crystal; space group; system; functional; remark; result
Ti2Cl3Br3; P-62m; neutral titanium vacancy, 24-atom cell; r2SCAN50; doubtful; calculated largest energy gap near the Fermi level 3.427 eV
Ag2Al; C2/m; (100)-oriented surface, 9.9 Å film; r²SCAN; -; DOS near EF (about ±0.2 eV) 0.359 states/eV per atom
SrAl2Te4; I422; (100)-oriented surface, 12.3 Å film; PBEsol; -; calculated lowest direct bandgap 1.767 eV
Sr2NiGe; R3m; -; r²SCAN; -; cell volume per atom 31.7 Å³/atom
Zn4STeSe2; Pm; -; PBEsol; -; "average distance from Te to its 4 nearest neighbors 2.572 Å; average distance from Se to its 4 nearest neighbors 2.445 Å"
FeGaGe; Fddd; tin-for-germanium substitution, 1 in 12; PBEsol; -; "DOS near EF (about ±0.4 eV) 0.518 states/eV per atom; spin polarization near the Fermi level -23.47 %; total spin magnetic moment of the cell 12.13 Bohr magnetons; largest local magnetic moment (spin contribution) 1.214 Bohr magnetons"
PdNb2S2Se4; C2/m; -; r²SCAN; -; DOS near EF (about ±0.4 eV) 0.170 states/eV per atom
Sr2Sc2O5; C2/m; -; SevenNet-0 (machine-learned potential); -; B0 77 GPa
L12 Fe3Ga; -; zinc-for-iron substitution, 1 in 24; PBEsol+DMFT; -; "largest persistent d-electron local moment in the paramagnet 1.712 Bohr magnetons; largest instantaneous d-shell moment m_inst 2.285 Bohr magnetons"
ScCoNiGe2; I-4m2; -; HSEsol; -; magnetic moment per atom 0.30 μB per atom
HfMoAs; P-62m; (10-10)-oriented surface, 12.2 Å film; WC; -; work function Φ 3.74 eV
Ga6P2As3Sb; Pm; lead-for-gallium substitution (next to 1 As and 3 P), 1 in 12; HSE06; doubtful: it includes the strain energy of another functional's geometry; substitution energy E_sub 2.01 eV
Ti4FeRh; P4/mmm; -; r2SCAN+rVV10; doubtful: it includes the strain energy of another functional's geometry; ΔHf -0.38 eV atom⁻¹
Ti3W5O16; P1; -; PBEsol; -; ΔHf -2.28 eV atom⁻¹
Hf6In5Sb; Cmmm; -; AM05; -; DOS near EF (about ±0.4 eV) 0.635 states/eV per atom
Y5ZrN6; C2/m; carbon-for-nitrogen substitution (site 1 of 2), 1 in 18; r2SCAN+D3(BJ); -; substitution energy E_sub 2.86 eV
Cs2Pb2IBr5; Cm; -; rSCAN; doubtful: it includes the strain energy of another functional's geometry; mixing energy relative to CsPbI3 and CsPbBr3 in the Cmcm structure 2.953 meV per atom
CaF2-type PtAl2; -; bismuth-for-platinum substitution, 1 in 16; TM; -; DOS near EF (about ±0.4 eV) 0.365 states/eV per atom
YPt3Ga4; P4/mmm; neutral platinum vacancy (8-fold site), 32-atom cell; SOGGA; -; DOS near EF (about ±0.4 eV) 0.454 states/eV per atom
CaPtCuGa2; I-4m2; (100)-oriented surface, 8.2 Å film; vdW-DF-cx; -; DOS near EF (about ±0.2 eV) 0.411 states/eV per atom
Mo3ReS4Se4; Pmm2; neutral hydrogen interstitial, 24-atom cell; r2SCAN+D3(BJ); -; largest host-atom relaxation distance 0.057 Å
Pt4Cu5; I4/mmm; -; HSE06; doubtful: it includes the strain energy of another functional's geometry; ΔHf -0.16 eV atom⁻¹
MgAgInSe3; Cm; (010)-oriented surface, 6.4 Å film; HSE06; -; surface energy per unit area 0.38 J m-2
IrNi4Zn5; P4/mmm; (110)-oriented surface, 6.2 Å film; PBEsol; -; "average nearest-neighbor distance 2.445 Å; film thickness (nucleus to nucleus) 4.433 Å; smallest interatomic separation 2.376 Å"
stannite Cu2ZnGeS4; -; oxygen-for-sulfur substitution, 1 in 16; MACE-MPA-0 (machine-learned potential); -; substitution energy E_sub -0.91 eV
Pb4ZnSn3Se4Te4; C2/m; -; MACE-MPA-0 (machine-learned potential); -; "GH 17.64 GPa; Young's modulus (Voigt–Reuss–Hill average) 45.33 GPa; highest Γ-point phonon frequency of the simulation cell 168.5 cm-1; Poisson's ratio from the Hill-averaged bulk and shear moduli 0.285; polycrystalline P-wave velocity 2.906 km s⁻¹; shear sound speed (polycrystalline) 1.593 km s⁻¹"
Ta5Co; Cmmm; -; HSE06; -; calculated energy gap 0.00 eV
RhPtNi2; I-4m2; (100)-oriented surface, 5.5 Å film; r²SCAN; -; magnetic moment per atom 0.76 μB per atom
In5Al3As4Sb4; R3m; neutral O interstitial, 48-atom cell, from the pure elements; vdW-DF-cx; doubtful: it includes the strain energy of another functional's geometry; energy of formation -0.79 eV
HfMnO4; P2/c; neutral Mn vacancy, 24-atom cell; DD-r2SCANH; "not the ground state; doubtful"; "calculated largest energy gap near the Fermi level 0.923 eV; calculated highest occupied to lowest unoccupied eigenvalue gap 0.587 eV; total spin magnetic moment of the cell 5 Bohr magnetons; largest local magnetic moment (spin contribution) 2.642 Bohr magnetons"
ZrTi2Pt3Si3; P3m1; (11-20)-oriented surface, 8.4 Å film; WC; doubtful: it includes the strain energy of another functional's geometry; surface energy per unit area 2.30 J m-2
SrCaAu2Sn2; P-3m1; (11-20)-oriented surface, 7.2 Å film; r²SCAN; -; work function Φ 3.80 eV